{"formula": "ErRhSn", "sg": "P-62m", "xc": "r2SCAN", "rms displacement at 298 K (Er, c) [Å]": 0.081, "rms displacement at 298 K (Er, perpendicular to c) [Å]": 0.087, "rms displacement at 298 K (Rh, c) [Å]": 0.101, "rms displacement at 298 K (Rh, perpendicular to c) [Å]": 0.082, "rms displacement at 298 K (Sn, c) [Å]": 0.088, "rms displacement at 298 K (Sn, perpendicular to c) [Å]": 0.081}
{"formula": "MoTeO6", "sg": "R-3", "xc": "r2SCAN", "rms displacement at 298 K (Mo, c) [Å]": 0.053, "rms displacement at 298 K (Mo, perpendicular to c) [Å]": 0.055, "rms displacement at 298 K (Te, c) [Å]": 0.053, "rms displacement at 298 K (Te, perpendicular to c) [Å]": 0.054, "rms displacement at 298 K (O, c) [Å]": 0.078, "rms displacement at 298 K (O, perpendicular to c) [Å]": 0.077}
{"formula": "Be2TeSe", "sg": "#122", "xc": "r2SCAN", "rms displacement at 298 K (Be, c) [Å]": 0.095, "rms displacement at 298 K (Be, perpendicular to c) [Å]": 0.095, "rms displacement at 298 K (Te, c) [Å]": 0.077, "rms displacement at 298 K (Te, perpendicular to c) [Å]": 0.077, "rms displacement at 298 K (Se, c) [Å]": 0.077, "rms displacement at 298 K (Se, perpendicular to c) [Å]": 0.078}
{"formula": "FeTe", "sg": "#67", "xc": "r²SCAN+rVV10", "rms displacement at 298 K (Fe, a) [Å]": 0.094, "rms displacement at 298 K (Fe, b) [Å]": 0.106, "rms displacement at 298 K (Fe, c) [Å]": 0.132, "rms displacement at 298 K (Te, a) [Å]": 0.103, "rms displacement at 298 K (Te, b) [Å]": 0.114, "rms displacement at 298 K (Te, c) [Å]": 0.117}
{"formula": "Cu(OH)F", "sg": "#14", "xc": "r²SCAN+rVV10", "rms displacement at 298 K (H, a) [Å]": 0.127, "rms displacement at 298 K (H, b) [Å]": 0.158, "rms displacement at 298 K (H, c) [Å]": 0.156, "rms displacement at 298 K (F, a) [Å]": 0.106, "rms displacement at 298 K (F, b) [Å]": 0.130, "rms displacement at 298 K (F, c) [Å]": 0.108}
{"formula": "Sr4RhTaO8", "sg": "#65", "xc": "r2SCAN", "rms displacement at 298 K (Ta, a) [Å]": 0.049, "rms displacement at 298 K (Ta, b) [Å]": 0.063, "rms displacement at 298 K (Ta, c) [Å]": 0.049, "rms displacement at 298 K (O, a) [Å]": 0.097, "rms displacement at 298 K (O, b) [Å]": 0.089, "rms displacement at 298 K (O, c) [Å]": 0.096}
{"formula": "SrTiF6·2H2O", "sg": "#14", "xc": "r2SCAN", "rms displacement at 298 K (Sr, a) [Å]": 0.118, "rms displacement at 298 K (Sr, b) [Å]": 0.116, "rms displacement at 298 K (Sr, c) [Å]": 0.113, "rms displacement at 298 K (Ti, a) [Å]": 0.112, "rms displacement at 298 K (Ti, b) [Å]": 0.105, "rms displacement at 298 K (Ti, c) [Å]": 0.107}
{"formula": "MnIrS3", "sg": "#148", "xc": "r2SCAN", "rms displacement at 298 K (Mn, c) [Å]": 0.095, "rms displacement at 298 K (Mn, perpendicular to c) [Å]": 0.084, "rms displacement at 298 K (Ir, c) [Å]": 0.076, "rms displacement at 298 K (Ir, perpendicular to c) [Å]": 0.066, "rms displacement at 298 K (S, c) [Å]": 0.083, "rms displacement at 298 K (S, perpendicular to c) [Å]": 0.078}
{"formula": "SrSnGeO5", "sg": "#15", "xc": "r2SCAN", "rms displacement at 298 K (Sr, a) [Å]": 0.106, "rms displacement at 298 K (Sr, b) [Å]": 0.069, "rms displacement at 298 K (Sr, c) [Å]": 0.144, "rms displacement at 298 K (Sn, a) [Å]": 0.066, "rms displacement at 298 K (Sn, b) [Å]": 0.063, "rms displacement at 298 K (Sn, c) [Å]": 0.061}
{"formula": "NbS2Cl2", "sg": "#12", "xc": "r²SCAN+rVV10", "rms displacement at 298 K (Nb, a) [Å]": 0.082, "rms displacement at 298 K (Nb, b) [Å]": 0.073, "rms displacement at 298 K (Nb, c) [Å]": 0.103, "rms displacement at 298 K (S, a) [Å]": 0.107, "rms displacement at 298 K (S, b) [Å]": 0.101, "rms displacement at 298 K (S, c) [Å]": 0.125}
{"formula": "BaLa2MnS5", "sg": "#140", "xc": "r2SCAN", "rms displacement at 298 K (S, c) [Å]": 0.107, "rms displacement at 298 K (S, perpendicular to c) [Å]": 0.109}
{"formula": "C2H7GdO8S", "sg": "#2", "xc": "r²SCAN+rVV10", "rms displacement at 298 K (C, a) [Å]": 0.105, "rms displacement at 298 K (C, b) [Å]": 0.107, "rms displacement at 298 K (C, c) [Å]": 0.118, "rms displacement at 298 K (O, a) [Å]": 0.110, "rms displacement at 298 K (O, b) [Å]": 0.119, "rms displacement at 298 K (O, c) [Å]": 0.116}